Simulation summary

Ga2AlAsSe3 (Cm), (010) surface, 9.7 Å film
functional: r2SCAN+D3(BJ)-ATM
remark: doubtful: the cell's symmetry or starting geometry may have kept it from a lower structure
conduction band minimum below the vacuum level: 4.01 eV

BrF₂K₃(100) (Immm, No. 71), 12.8 Å thick film
functional: DFT (PBEsol)
conduction band minimum below the vacuum level: 1.24 eV

MgSSe₃Zn₃(112̄0) (P3m1, No. 156), 4.0 Å thick film
functional: HSEsol
conduction band minimum below the vacuum level: 3.02 eV

α-SnO (P4/nmm), sheet, 2 layers
functional: r2SCAN+rVV10
conduction band minimum below the vacuum level: 3.53 eV
expt.: SnO (P4/nmm): electron affinity 3.8 eV (printed film about 4 nm thick, UPS)

SrUO4 (R-3m), (11-20) surface, 5.8 Å film
functional: r2SCAN+D3(BJ)-ATM
conduction band minimum below the vacuum level: 2.91 eV

ordered Cd₀.₅Zn₀.₅O(100) (Pna2₁, No. 33), 5.9 Å thick film
functional: HSE06 hybrid DFT
conduction band minimum below the vacuum level: 4.17 eV

Cd₂HgS₃ (cadmium mercury sulfide) (P3m1, No. 156), (112̄0) facet, 6.2 Å thick film
functional: PBE0@PBE
conduction band minimum below the vacuum level: 3.78 eV

RbMgIrCl₆ (rubidium magnesium iridium chloride) (P312, No. 149), (112̄0) facet, 6.3 Å thick film
functional: DFT (PBEsol)
conduction band minimum below the vacuum level: 5.38 eV

BiFO₂Pb(010) (P2₁/m, No. 11), 7.7 Å thick film
functional: DFT (PBEsol)
conduction band minimum below the vacuum level: 2.19 eV

GeMgO₆Y₂(112̄0) (R3̄, No. 148), 5.4 Å thick film
functional: r2SCAN+rVV10
conduction band minimum below the vacuum level: 2.74 eV

Ca₄AgCuN₂ (calcium silver copper nitride) (Amm2, No. 38), (010) facet, 3.5 Å thick film
functional: HSE06 hybrid DFT
conduction band minimum below the vacuum level: 1.97 eV

ordered Cd₀.₅Zn₀.₅S(110) (I4̄2d, No. 122), 6.0 Å thick film
functional: HSE12s
conduction band minimum below the vacuum level: 3.52 eV

ZnV₂O₆ (zinc vanadium oxide) (Amm2, No. 38), (110) facet, 7.4 Å thick film
functional: DFT (PBEsol)
conduction band minimum below the vacuum level: 5.62 eV

Sr-Sc-Sn compound SrScSn (P4/nmm, No. 129), (100) facet, 9.5 Å thick film
functional: HSE06 hybrid DFT
conduction band minimum below the vacuum level: 2.88 eV

V₂CdBr₆ (vanadium cadmium bromide) (C2/m, No. 12), two-dimensional structure, 1 monolayer
functional: r2SCAN+D3(BJ)
remark: not the ground state
conduction band minimum below the vacuum level: 3.17 eV

Cs3RbNa2As2 (P3m1), (11-20) surface, 8.1 Å film
functional: MS-B86bl
conduction band minimum below the vacuum level: 1.81 eV